formula & space group & case & method & remark & result \\
\hline
Σ37 (750)[001] symmetric tilt grain boundary in fcc Cu & - & - & r2SCAN & this method missed its lab check & grain boundary energy 0.774 J/m²; excess volume per area 0.20 Å \\
gaseous Sn(iPr)(NMe2)2 & - & name: bis(dimethylamido)(isopropyl)tin & ωB97M-V//ωB97X-D3(BJ) & not checked against measurements & vertical ionization energy 6.66 eV; adiabatic ionization energy 5.98 eV; vertical electron affinity 1.35 eV; adiabatic electron affinity 2.02 eV; anion vertical detachment energy 2.38 eV \\
adsorbate-free Co (0001) facet & - & C atom (bonded to H and 2 C; one of 3 alike) of intact adsorbed benzene, coverage 1.19 × 10¹⁴ cm⁻² & r²SCAN ΔSCF on r²SCAN+rVV10 geometries & its lab check passed, but had no case like this & core-level C 1s binding energy (from the Fermi level, calibrated to one measured line) 284.65 eV \\
polar orthorhombic (Pca21) ZrO2 with Y on 12.5% of the cation sites and Nb on 12.5% of the cation sites & - & stress-free, one quasi-random Zr24Y4Nb4O64 cell, lowest unconstrained path found for polarization reversal in 32 formula units & PBEsol & not checked against measurements & switching barrier 15.9 meV per formula unit \\
p(2×2)-reconstructed Si(100) slab (initially adsorbate-free, tilted dimers) with H added at a surface density of 10.2 nm⁻² & - & recoil ejection of SiH2 from the surface, one run with SiH2 recoiling as a unit at an initial 6.548 eV along the outward normal, bound to the surface by 2 Si–Si bonds, its Si starting 1.27 Å below the uppermost atom, 1.18 nm² supercell at 0 K & r²SCAN molecular dynamics & - & magnetic moment within the SiH2's atomic spheres (at 8.41 fs) 0.00 μB; magnetic moment within the SiH2's atomic spheres (at 18.07 fs) 0.00 μB; magnetic moment within the SiH2's atomic spheres (at 29.02 fs) 0.00 μB; magnetic moment within the SiH2's atomic spheres (at 45.3 fs) 0.32 μB; magnetic moment within the SiH2's atomic spheres (at 73.9 fs) 0.51 μB; magnetic moment within the SiH2's atomic spheres (at 124.5 fs) 0.64 μB \\
clean NiSi(010) (Pnma setting, b the shortest axis) & - & Cl atom (in CH3Cl2Si; bonded to Si, and to Ni of the surface) of reacted SiMeCl3 (split into CH3Cl2Si (on Ni and Si) and Cl (on Si)), coverage 0.89 × 10¹⁴ cm⁻² & RPBE ΔSCF on r²SCAN+rVV10 geometries & not checked against measurements; the thin slab distorts; the surface is metastable, as it has a lower form; other products may be lower & core-level Cl 2p3/2 binding-energy shift (relative to Cl bonded to Si in gaseous SiMeCl3, after adding the adsorbate-free surface's work function) -2.12 eV \\
amorphous phosphosilicate with a 1:8 phosphorus-to-silicon atom ratio (represented by Si32P4O74) & - & reaction Si-O + H2 → Si-H + H-O of one molecule with one Si-O bond, breaking one 1.63 Å bond, chosen for its low saddle-point energy, between an attacked Si with 4 O ligands and a leaving O linking 2 Si at an angle of 127° & r²SCAN on r²SCAN+rVV10 geometries & the same calculation in r2SCAN+rVV10 missed its lab check on reaction energies; the glass is a bond-switching model & reaction energy (from the free gas and the empty glass, negative if favourable) 1.03 eV \\
gas-phase reaction Ir(allyl)(chd) → Ir(chd) + allyl & - & chd: 1,3-cyclohexadiene & a collision-limit estimate on r²SCAN-D4//PBE0-D3(BJ) & not checked against measurements & log10 of an upper bound on the high-pressure rate constant in s⁻¹ (200 °C) -21.7; log10 of an upper bound on the high-pressure rate constant in s⁻¹ (300 °C) -14.4; log10 of an upper bound on the high-pressure rate constant in s⁻¹ (400 °C) -9.3 \\
reaction MoH2Cp2* → MoH2(Cp)* + (Cp)* on Mo(110) precovered with 11.4 O per nm² & - & periodic surface cell of 1.75 square nanometres & rev-vdW-DF2 & the layer has a lower arrangement that the search missed; the barrier may be far too high, as the path may not begin at the reactant's lowest pose & Mo-C distance in the transition state (breaking bond) 3.12 Å; magnitude of the transition state's imaginary frequency (rigid slab) 129 cm-1; net Bader charge on the adsorbate in the transition state -0.33 e; zero-point correction to the forward barrier -0.01 eV \\
Al(CH2CHCH2)I(ads) → AlI(ads) + CH2CHCH2(ads) on mixed-terminated (Al/Rh) RhAl(110) & - & - & rev-vdW-DF2 & - & Al-C distance in the transition state (breaking bond) 2.86 Å; magnitude of the transition state's imaginary frequency (rigid slab) 90 cm-1; net Bader charge on the adsorbate in the transition state 0.24 e; zero-point correction to the forward barrier -0.03 eV \\
product complex that precedes separation into MoO(NH2)F3 and SiF(NH2)3 in the vapor-phase MoOF4 + Si(NH2)4 reaction & - & singlet; second reactant: a molecular model of an amino group; surface modeled: silicon nitride & ωB97X-D3(BJ) & - & Mo-F distance (bond that the reaction breaks) 4.06 Å; Mo-F Mayer bond order (bond that the reaction breaks) 0.00; Si-N distance (bond that the reaction breaks) 3.48 Å; Si-N Mayer bond order (bond that the reaction breaks) 0.00; Mo-N distance (bond that the reaction forms) 1.91 Å; Mo-N Mayer bond order (bond that the reaction forms) 1.30 \\
HfO2(-111) (monoclinic, clean surface) & - & one impact of a neutral 25 eV Cl atom, incident along the normal, aimed at a point 0.1 Å from the highest Hf atom, on a line that passes 1.69 Å from O at the top and 0.10 Å from Hf 0.9 Å below the top, slab at 0 K, depths below the host's highest atom, negative above it & r²SCAN molecular dynamics & one trajectory, not a mean & kinetic energy of the projectile (at 0.8 fs) 25.10 eV; kinetic energy of the projectile (at 6.2 fs) 25.23 eV; kinetic energy of the projectile (at 11.5 fs) 25.56 eV; kinetic energy of the projectile (at 16.8 fs) 25.81 eV; kinetic energy of the projectile (at 22.3 fs) 21.11 eV; kinetic energy of the projectile (at 28.5 fs) 0.27 eV \\
ZnInGaO4 & R3m & Mg on Zn's site, ordered model, neutral & PBEsol & - & on-site force constant of Mg (softest direction) 10.4 eV/Å²; on-site force constant of Mg (intermediate direction) 12.2 eV/Å²; on-site force constant of Mg (stiffest direction) 12.2 eV/Å² \\
α-Al2O3 & R-3c & V_O-mediated C_O diffusion, path: the lowest for long-range travel, charge 0 & HSE06 & not checked against measurements & migration barrier 2.95 eV \\
GaAs & - & Li in an interstitial position (Li_i) & DD-RSH-CAM + a hydrogenic model with r²SCAN's band mass & a lower state may be missing; spin-orbit coupling matters here, and is left out; this method missed its lab check & transition level above valence band (+1/0) 1.57 eV; transition level below conduction band (+1/0) 0.00 eV \\
gas-phase dissociative electron attachment e⁻ + AlHMeCl → AlHCl + CH3⁻ & - & - & PBE0-D3(BJ)//ωB97X-D3(BJ) & not checked against measurements & thermochemical threshold energy at 0 K 3.46 eV \\
O₂Si-back-bonded Si dangling bond near the SiO2/Si(110) interface & - & 1.4 Å into the amorphous SiO2 from interface 1, total charge 0, reaction: Si-H + H2O → Si-OH + H2 & r2SCAN & one path at one site in one model; the products have a lower arrangement; not checked against measurements & energy of the final state relative to the neutral passivated site alone and H2O in the gas -0.51 eV \\
Re7B3 & P63mc & relaxed using the r2SCAN functional & HSE06 & - & product ρλ of resistivity and mean free path (constant mean free path, along a) 17.6 ×10⁻¹⁶ Ω m²; product ρλ of resistivity and mean free path (constant mean free path, along c) 14.1 ×10⁻¹⁶ Ω m²; product ρλ of resistivity and mean free path (constant mean free path, from the conductivity's mean over directions) 16.2 ×10⁻¹⁶ Ω m² \\
Hf0.5Zr0.5O2 in the tetragonal P42/nmc structure with Sc replacing 6.25% of the cations, charge-balanced by vacancies on 1.56% of the O sites & - & stress-free, Hf15Zr15Sc2O63 SQS supercell, one configuration & r2SCAN & not checked against measurements & mean optical permittivity 4.87 \\
BaPtAs2 & Cmcm & r2SCAN cell and atomic positions, with b > a > c & PBEsol + Boltzmann transport with a constant mean free path & the same calculation in r2SCAN missed its lab check; so anisotropic that a polycrystal's value can lie far from the mean & ordinary weak-field Hall coefficient at 295 K (negative if electron-like) (field along a) -6.69 ×10⁻¹⁰ m³/C; ordinary weak-field Hall coefficient at 295 K (negative if electron-like) (field along b) 1.52 ×10⁻¹⁰ m³/C; ordinary weak-field Hall coefficient at 295 K (negative if electron-like) (field along c) 9.02 ×10⁻¹⁰ m³/C; ordinary weak-field Hall coefficient at 295 K (negative if electron-like) (averaged over directions) 1.28 ×10⁻¹⁰ m³/C \\
amorphous SiO2 with 4.1 OH per nm² & - & tetrakis(dimethylamido)hafnium adsorbed on a full inhibitor layer of 1,3-dimethylimidazol-2-ylidene (bound by IMe + H* → C5H9N2*; 0.7 per nm²), 1.45 nm² cell, gas at 10 Pa & transition-state theory on r²SCAN+rVV10 & not checked against measurements; one patch of a glass that a learned potential made; the slab has a lower form; with estimated vibrations & log10 of the equilibrium fractional coverage by the intact molecule, ignoring reactions (250 °C) -5.7 \\
Σ41 (540)[001] symmetric tilt grain boundary in fcc Al & - & - & r²SCAN + Landauer transport & this method missed its lab check & specific resistance 0.296 fΩ m²; mean electron reflection probability 28.8 %; Landauer conductance per area 0.9749 ×10¹⁵ S/m² \\
interstitial N at the metastable form of the coincidence interface of Al3Sc(111) with N-terminated wurtzite AlN(000-1) & - & one solute per 1.16 nm² of interface, lattice-matched at 4:13 surface cells with a 13.9° twist, mismatch strain of 3.2% and 3.2% taken up by AlN & r2SCAN & not checked against measurements; an idealized interface, with no sites tried inside the AlN; the clean interface may be only metastable; the fracture surfaces are metastable; the conductor would break within itself first & free-surface segregation energy from an interstitial site in bulk Al3Sc (negative if bound) (solute on the Al3Sc fracture surface) -1.73 eV \\
isolated neutral Co–Se atom pair & - & lowest-lying state found, unrestricted orbitals & scalar-relativistic ωB97M-V & unlike r2SCAN's & net number of unpaired spins (0.4 Å apart) 1; net number of unpaired spins (1 Å apart) 1 \\